Calculated properties

compound	symmetry	system	method	remark	result
amorphous SiO2 with 4.1 OH per nm²	-	reaction O-H* + Hf(NEtMe)4 → O-Hf(NEtMe)3* + HNEtMe (Hf(NEtMe)4 = tetrakis(ethylmethylamido)hafnium) at a full inhibitor layer of butylphosphonic acid (bound by BuPO3H2 + OH* → PC4H10O3* + H2O; 3.4 per nm²), less one molecule per cell,, 1.45 nm² cell	r2SCAN+rVV10	not checked against measurements; an unconfirmed saddle; one patch of a glass that a learned potential made; the slab has a lower form	TS energy relative to separated reactants -0.80 eV; activation energy Ea referenced to the adsorbed state 0.82 eV
BaTiO3	P4mm	tetragonal perovskite structure, in tension along [100], other stresses relaxed	r²SCAN	in r2SCAN the structure is unstable, or nearly so, even before it's strained	[010] lateral strain at a longitudinal tensile strain of 1% -0.2 %; [010] lateral strain at a longitudinal tensile strain of 2.5% -0.6 %; [010] lateral strain at a longitudinal tensile strain of 5% -1.1 %; [010] lateral strain at a longitudinal tensile strain of 7.5% -1.6 %; [010] lateral strain at a longitudinal tensile strain of 10% -2.0 %; [010] lateral strain at a longitudinal tensile strain of 12.5% -2.5 %
Rh	Fm-3m, cubic	Cl interstitial, most stable site, Cl next to 6 Rh, Cl taken from Cl2 gas	PBEsol on rescaled r2SCAN geometries	not checked against measurements; the small cell strains the interstitial, raising its energy	heat of solution without zero-point correction 5.32 eV; energy of dissolution (r2SCAN ZPVE included) 5.38 eV
β-Si3N4	P63/m	Rh on Si's site, net spin 1 μB at charge -4 and 0 μB at charge -5	DD-r2SCAN	an unsure charge correction; such barriers missed their lab check, and real ones can be far lower	classical e⁻ capture barrier (CCD curve crossing, q_initial = -4) 0.03 eV; activation barrier for capture of an electron at charge -4, Marcus model 0.02 eV
low-density amorphous InGaZnO4 (5.24 g/cm³)	-	Ga atom (bonded to 4 O; 3.71 Å from the defect) at an O vacancy holding one H (charge +1; as H on metal; the missing O was bonded to 2 Ga and 2 Zn; nearest metals Ga at 1.8 Å, Ga at 1.9 Å, Zn at 2.6 Å, Zn at 3.3 Å and Zn at 3.6 Å)	r²SCAN	not checked against measurements; a learned potential made the glass; without the cell's charged background, about 0.2 eV higher per unit of positive charge; with the core hole its sign may differ	initial-state ΔBE(Ga 1s) vs. the Ga mean in the defect-free film -0.47 eV; initial-state Ga 1s core-level binding energy shift relative to the same atom in the defect-free structure -0.14 eV
an interstitial O2 molecule in amorphous In-Zn oxide (In:Zn = 2:1)	-	at a site beside a void where it rests at charge 0 as a triplet O2 molecule, with O bonded to Zn at 2.18 Å, In at 2.62 Å, and O bonded to In at 2.59 Å	DD-PBE0	a learned potential made the glass; not checked against measurements, and a related check on crystals missed; one site in one model; includes a lasting rearrangement of the glass	Ec − ε(0/1-) 1.21 eV; Ec − ε(1-/2-) 0.24 eV
Hf on Mo's site in free-standing monolayer 2H-MoTe2	-	-	HSE06	not checked against measurements	uncharged-defect formation energy (μ_Hf from hcp Hf, μ_Mo from bcc Mo) -0.73 eV
reaction tmm* → CH2C(CH)CH2* + H* on Ru(10-15)	-	tmm: trimethylenemethane	harmonic transition-state theory on optB88-vdW//rev-vdW-DF2	the same calculation in rev-vdW-DF2 missed its lab check on barriers	log10 of the forward rate constant in s⁻¹ at 200 °C 7.3; log10 of the forward rate constant in s⁻¹ at 300 °C 8.4; log10 of the forward rate constant in s⁻¹ at 400 °C 9.1; base-10 logarithm of the per-site reverse rate constant in s⁻¹ at 300 °C and unit coverages 5.4
aqueous-phase attack of the OH⁻ ion that cleaves the Si–N bond of Si(NH2)2F-N(SiH3)2 (a cluster representing silicon nitride)	-	3 further explicit waters, etchant at 1 mol/L, associative path	r2SCAN-D4/SMD//B3LYP-D4	this method missed its lab check; probably overstates the barrier, as another protonated group would leave first; ωB97M-V's Si-N barriers are far below those from measured etch rates	ΔG‡(25 °C, largest rise from reactants or any earlier minimum, incl. off-path) 48.7 kJ/mol; base-10 logarithm of the per-bond Eyring rate in s⁻¹ at 25 °C and an etchant concentration of 1 mol L⁻¹ 4.3
gas-phase dissociative electron attachment e⁻ + TiCl4(OMe2) → TiCl3(OMe2) + Cl⁻	-	-	r2SCAN-D4//ωB97X-D3(BJ)	not checked against measurements	thermochemical threshold at 0 K -0.08 eV
elementary step SiClI* + * → SiI* + Cl* on TaSi2(10-12) with Si termination	-	-	rev-vdW-DF2	this method missed its lab check	activation barrier relative to the adsorbed reactant 0.38 eV
otherwise H-covered Si(001)-2×1	-	reaction SiH2Cl2(g) → SiH2Cl* + Cl* (dissociative adsorption; SiH2Cl goes to the Si atom and Cl to the Ga atom) at the two atoms of one dimer (bare Si and bare Ga), 2.36 nm² cell	r2SCAN+rVV10	this method missed its lab check on barriers	Ea (relative to the adsorbed state) 0.45 eV; transition state energy with respect to the isolated reactants -0.01 eV; reverse barrier 1.07 eV; ΔE‡_overall, largest rise from any state to a subsequent one 0.45 eV